Simulation summary

At the HSE06 level, a native N interstitial paired with B substituting for Ga in GaN (charge +1, spin 1, about Cs symmetry, nucleus: Ga with 4 N at 1.93 to 1.96 Å, 4.27 Å from the atom with the most spin, mean of 2 alike) (remark: the isotropic part lacks core polarization) shows a gallium-69 hyperfine parameter along the principal axis of weakest coupling of 17.1 MHz, a ⁶⁹Ga A-tensor eigenvalue of intermediate magnitude of 17.2 MHz and a ⁶⁹Ga principal hyperfine coupling constant (largest in magnitude) of 22.9 MHz.

At the HSE06 level, N substituting for O paired with Al substituting for Zn in InGaZnO<sub>4</sub> in P2/m (Ga and Zn ordered in rows, charge +1, spin 1/2, on the O site with 2 Ga and 2 Zn at a mean 2.03 Å, about Cs symmetry, nucleus: Ga with 4 O at 1.87 to 2.17 Å and 1 N at 1.96 Å, 1.96 Å from the atom with the most spin, mean of 2 alike) (remark: the isotropic part lacks core polarization) shows a gallium-69 hyperfine parameter along the principal axis of weakest coupling of -107 MHz, a ⁶⁹Ga A-tensor eigenvalue of intermediate magnitude of -109 MHz and a ⁶⁹Ga principal hyperfine coupling constant (largest in magnitude) of -113 MHz.

According to HSE06, the Ga vacancy paired with Al substituting for Ga in beta-Ga<sub>2</sub>O<sub>3</sub> in C2/m (charge -1, spin 1, on the Ga site with 4 O at a mean 1.84 Å and the Ga site with 4 O at a mean 1.84 Å, about C2h symmetry, nucleus: Ga with 4 O at 1.82 to 1.88 Å, 3.23 Å from the atom with the most spin, mean of 4 alike) (remark: the isotropic part lacks core polarization) has a gallium-69 hyperfine parameter along the principal axis of weakest coupling of -1.16 MHz, a ⁶⁹Ga A-tensor eigenvalue of intermediate magnitude of -1.73 MHz and a ⁶⁹Ga principal hyperfine coupling constant (largest in magnitude) of -1.80 MHz.